{"formula": "ZnCdMg4O6", "sg": "P-3m1, No. 164", "xc": "DFT (PBEsol)", "hole mass (harmonic mean over directions) [m_e]": 1.232, "shear modulus (Hill average) [GPa]": 89.02, "Young's modulus (Hill average) [GPa]": 225.4, "elastic constant C11 [GPa]": 289.8, "elastic constant C12 [GPa]": 96.95}
{"formula": "Al2SiS", "sg": "I-42d", "xc": "DFT (LDA)", "hole mass (harmonic mean over directions) [m_e]": 0.580, "shear modulus (Hill average) [GPa]": 34.73, "Young's modulus (Hill average) [GPa]": 89.74, "elastic constant C11 [GPa]": 100.0, "elastic constant C12 [GPa]": 60.64}